Computed values

PBEsol run on Cu2HgAl2S5 [Cm], Cm order with 53% unlike pairs finished: total energy minus that of the Cm configuration in which 68% of pairs are unlike = 49.52 meV per atom